HSE06 gives the point defect Mn(Ca) in tetragonal calcium tungstate (1-in-8 replacement) a lattice constant a of 5.242 Å, a lattice constant c of 11.31 Å, a mean distance from the doped site to its 8 nearest neighbours of 2.392 Å and a change in volume per atom of -1.535 %.

r2SCAN predicts that the point defect W(Mo) in A15 Mo3Ge (4.17% W-doped) has a lattice constant a of 4.936 Å, a mean distance from the doped site to its 14 nearest neighbours of 2.867 Å and a change in volume per atom of 0.055 %.

r2SCAN gives the point defect Hg(Cd) in stannite copper cadmium tin sulfide (1-in-4 replacement) a lattice constant a of 5.585 Å, a lattice constant c of 10.89 Å, a mean distance from the doped site to its 4 nearest neighbours of 2.568 Å and a change in volume per atom of 0.158 %.

r2SCAN predicts that Ga6ZnCa2 (space group C2/m) has a lattice constant a of 10.25 Å, a lattice constant b of 5.902 Å, a lattice constant c of 6.098 Å, a density of 5.296 g/cm³, a mean distance to the nearest neighbour of 2.725 Å and a β of the conventional cell of 106.6 °.

r2SCAN predicts that the point defect C(N) in PtFe3N (space group R-3m) (1-in-7 replacement) has a lattice constant a of 5.446 Å, a lattice constant c of 6.673 Å, a mean distance from the doped site to its 6 nearest neighbours of 1.934 Å and a change in volume per atom of 0.360 %.

PBEsol predicts that Mn2Fe5Al (space group I4/mmm) has a lattice constant a of 3.864 Å, a lattice constant c of 11.61 Å, a density of 7.971 g/cm³, a mean distance to the nearest neighbour of 2.389 Å and a shortest distance between two atoms of 2.367 Å.

r2SCAN predicts that the point defect Ta(Hf) (4-fold site) in Ti6Hf2C5 (space group Cm) (1-in-4 replacement) has a lattice constant a of 10.71 Å, a lattice constant b of 6.194 Å, a lattice constant c of 6.159 Å, a mean distance from the doped site to its 4 nearest neighbours of 2.178 Å and a change in volume per atom of -1.159 %.

r2SCAN predicts that the point defect S(As) (next to 4 Ga) in Ga2InAs3 (space group P31m) (1-in-18 replacement) has a lattice constant a of 7.142 Å and a lattice constant c of 6.723 Å.